DFT results

Task: estimate the r²SCAN+rVV10 result for a surface Ga atom (bonded to 3 N, and to Cl of the adsorbate; 0.1 Å above the adsorbate-free surface's top heavy atom) beside reacted Cl2 (split into Cl (on N) and Cl (on Ga)) on clean GaN(10-10) surface (surface coverage 1.01 nm⁻²) (remark: other products may be lower).
Answer: minimum bond distance r_min(Ga–N) 1.94 Å, maximum bond distance r_max(Ga–N) 2.00 Å and interatomic distance of the Ga-Cl bond (substrate to adsorbate) 2.15 Å